Simulation summary

Ba₂Sr₂Hg₃Ga [Pmm2] (superlattice, 1/1 stacking) was studied in HSE06, where its density of states within about 0.4 eV of the Fermi level equals 0.718 states/eV per atom.
Within HSE12s, CaCo₂SiGe [I4mm] is found to have a density of states within about 0.4 eV of the Fermi level of 0.234 states/eV per atom.
CoPdGe₂ [P2₁/c] (superlattice, 2/2 stacking) was studied in PBEsol, where its density of states within about 0.4 eV of the Fermi level equals 0.379 states/eV per atom.
Within optB88-vdW, Cu3AsSe4 [P-43m] is found to have a density of states within about 0.4 eV of the Fermi level of 0.476 states/eV per atom.
Within MS1, VSeS [P3̄m1] (superlattice, 4/4 stacking) is found to have a density of states within about 0.4 eV of the Fermi level of 0.490 states/eV per atom, a spin polarisation near the Fermi level of 59.51 % and a largest spin moment on one atom of 1.225 μB.
Within HSE06, Ag2ZnCdInGa [Pm] (2 + 2 superlattice) (remark: doubtful: the cells may differ in a second way, such as a distortion that only some of them made, so their differences needn't come from the stated change) is found to have a density of states within about 0.4 eV of the Fermi level of 0.216 states/eV per atom.
Within r2SCAN, HfRuGe [Pnma] is found to have a density of states within about 0.4 eV of the Fermi level of 0.346 states/eV per atom.
Within vdW-DF-cx, V₂CrAl [P4₂/mmc] is found to have a density of states within about 0.4 eV of the Fermi level of 1.244 states/eV per atom.
Within r2SCAN, Cr2Ga [I4/mmm] is found to have a density of states within about 0.4 eV of the Fermi level of 0.728 states/eV per atom, a shear modulus (Hill average) of 111.5 GPa, an elastic constant C11 of 362.7 GPa, an elastic constant C12 of 140.7 GPa, an elastic constant C13 of 145.7 GPa and an elastic constant C33 of 295.0 GPa.
Within mBEEF, Pd₂CuNiIn₄Bi₂ [P3m1] (superlattice, 1/1 stacking) is found to have a density of states within about 0.4 eV of the Fermi level of 0.418 states/eV per atom.
SiGe₃C [Imm2] was studied in rSCAN, where its density of states within about 0.4 eV of the Fermi level equals 0.040 states/eV per atom.
Mg₂Pd₃Au₃ [Pmm2] (superlattice, 1/1 stacking) was studied in HSE06, where its density of states within about 0.4 eV of the Fermi level equals 0.240 states/eV per atom.
SrCaRh₂O₂ [P4̄m2] (superlattice, 1/1 stacking) was studied in PBEsol, where its density of states within about 0.4 eV of the Fermi level equals 0.701 states/eV per atom.
Within MS-B86bl, AlSe [Fm-3m] is found to have a density of states within about 0.4 eV of the Fermi level of 0.407 states/eV per atom.
ScTi₃P₂ [I4mm] was studied in LAK, where its density of states within about 0.4 eV of the Fermi level equals 0.701 states/eV per atom.
Within PBEsol, Ag₂SnAsSe₂S₂ [P1] (superlattice, 2/2 stacking) is found to have a density of states within about 0.4 eV of the Fermi level of 0.360 states/eV per atom.
Within HSE06, Ti2AgAu [Pmm2] (3 + 3 superlattice) is found to have a density of states within about 0.4 eV of the Fermi level of 0.519 states/eV per atom, a spin polarisation near the Fermi level of -0.34 % and a largest spin moment on one atom of 1.362 μB.
Within PBEsol, orthorhombic PdSn is found to have a density of states within about 0.4 eV of the Fermi level of 0.266 states/eV per atom.
Within r2SCAN+SOC, V₂IrRh [Cmmm] (superlattice, 2/2 stacking) is found to have a density of states within about 0.4 eV of the Fermi level of 0.690 states/eV per atom.
PbZr3 [I4/mmm] was studied in MS1, where its density of states within about 0.4 eV of the Fermi level equals 1.064 states/eV per atom.
Hf₂Zr₂CN₂ [I4̄m2] (superlattice, 1/1 stacking) was studied in PBEsol, where its density of states within about 0.4 eV of the Fermi level equals 0.508 states/eV per atom.
Within r2SCAN, TiCrMn [I4mm] is found to have a density of states within about 0.4 eV of the Fermi level of 0.594 states/eV per atom.
Within HSE06, AgPtB [P6̄m2] (superlattice, 2/2 stacking) is found to have a density of states within about 0.4 eV of the Fermi level of 0.211 states/eV per atom.
LaPtCuZn2 [P4/nmm] was studied in r2SCAN, where its density of states within about 0.4 eV of the Fermi level equals 0.544 states/eV per atom.
Ta₂Nb₂Mn₃Fe [Pmm2] (superlattice, 2/2 stacking) was studied in SCAN+rVV10, where its density of states within about 0.4 eV of the Fermi level equals 0.471 states/eV per atom, its spin polarisation near the Fermi level equals 36.76 % and its largest spin moment on one atom equals 1.491 μB.
HfLi₂AgAuHg [Pc] (superlattice, 2/2 stacking) was studied in r2SCAN, where its density of states within about 0.4 eV of the Fermi level equals 0.388 states/eV per atom.
La₂Ir₃NiAs₄ [P4̄m2] was studied in MS-PBEl, where its density of states within about 0.4 eV of the Fermi level equals 0.601 states/eV per atom.
Within LDA (VWN), BaMg₂Pt [Cmcm] is found to have a density of states within about 0.4 eV of the Fermi level of 0.543 states/eV per atom.
Within r2SCAN, TaOF₂ [P4/mmm] is found to have a density of states within about 0.4 eV of the Fermi level of 0.456 states/eV per atom.
Within PBEsol, WNiRh [Amm2] (superlattice, 1/1 stacking) is found to have a density of states within about 0.4 eV of the Fermi level of 0.688 states/eV per atom.
Within PBEsol+SOC, Ta₆WIr₅ [Cmmm] is found to have a density of states within about 0.4 eV of the Fermi level of 0.912 states/eV per atom.
Within r2SCAN, Cu₃In [I4/mmm] is found to have a density of states within about 0.4 eV of the Fermi level of 0.271 states/eV per atom.